First-principles data

| crystal | system | method | remark | result |
|---|---|---|---|---|
| interface between TiAl(101) and Ca-terminated orthorhombic perovskite-structured CaTiO3(010) | - | r2SCAN+rVV10 with HSE06 band edges | - | φBn 0.24 eV |
| Ti2AlC/SiGe(001) Schottky contact | - | r2SCAN with HSE06 band edges | this method failed its lab check | φBn 0.53 eV; φBp 0.51 eV |
| interface between Zn(0001) and Pb-terminated tetragonal perovskite-structured PbTiO3(100) | - | r2SCAN+rVV10 with HSE06 band edges | - | φBn 1.08 eV |
| Ir_Ni at the NiSi(001)/Si(001) interface | 1.12 × 10¹⁴ atoms per square centimeter | HSE06 hybrid DFT | an idealized interface; the same calculation in r2SCAN failed its lab check | electron barrier height 0.91 eV; SBH for holes 0.24 eV |
| tetragonal SnO2(110) with a cubic TiIr3(110) overlayer | - | r2SCAN+rVV10 with HSE06 band edges | this method failed a lab check: a barrier's change between two metals on one substrate | φBn -0.19 eV; φBp 3.05 eV |
| tetragonal SrCu2O2(100) with a cubic LaRu2(111) overlayer | - | r2SCAN+rVV10 with HSE06 band edges | this method failed a lab check: a barrier's change between two metals on one substrate | φBn 0.91 eV; φBp 2.19 eV |
| Pmmn CuTe(001) on I-42d ZnGeAs2(110) | - | r2SCAN+rVV10 with HSE06 band edges | this method failed a lab check: a barrier's change between two metals on one substrate | φBn 0.94 eV; φBp 0.08 eV |
| Pt3Pb on diamond(111) | - | r2SCAN with HSE06 band edges | this method failed its lab check | φBn 4.04 eV; φBp 1.25 eV |
| P63/mmc Dy(10-10) on P4/nmm LaCuOS(001) | - | r2SCAN+rVV10 with HSE06 band edges | this method failed a lab check: a barrier's change between two metals on one substrate; 4f levels left out | φBn 1.33 eV; φBp 1.52 eV |
| ScGa2/Si(001) Schottky contact | - | r2SCAN with HSE06 band edges | this method failed its lab check | φBn 0.17 eV; φBp 0.95 eV |
| Y3Si5/InGaAs2(110) Schottky contact | - | r2SCAN with HSE06 band edges | this method failed a lab check: a barrier's change between two contacts on one III–V crystal; this method failed a lab check: a barrier's change between two nitrides or other such compounds on Si or Ge | φBn 0.06 eV; φBp 0.45 eV |
| Er/GaSb(001) Schottky contact | - | r2SCAN with HSE06 band edges | this method failed a lab check: a barrier's change between two contacts on one III–V crystal; this method failed a lab check: a barrier's change between two nitrides or other such compounds on Si or Ge; 4f levels left out | φBn 0.10 eV; φBp 0.44 eV |
| orthorhombic Na2S5(110) with a cubic CoAl(110) overlayer | - | r2SCAN+rVV10 with HSE06 band edges | this method failed a lab check: a barrier's change between two metals on one substrate | φBn 1.39 eV; φBp 1.39 eV |
| hexagonal Na3Sb(0001) with a hexagonal Hf(0001) overlayer | - | r2SCAN+rVV10 with HSE06 band edges | this method failed a lab check: a barrier's change between two metals on one substrate | φBn -0.08 eV; φBp 0.96 eV |
| I41/amd Sn(100) on P-3m1 ZrSe2(0001) | - | r2SCAN+rVV10 with HSE06 band edges | this method failed a lab check: a barrier's change between two metals on one substrate | φBn 0.18 eV; φBp 0.66 eV |
| orthorhombic Cu2HgSiS4(110) with a tetragonal IrO2(110) overlayer | - | r2SCAN+rVV10 with HSE06 band edges | this method failed a lab check: a barrier's change between two metals on one substrate | φBn 0.86 eV; φBp 0.78 eV |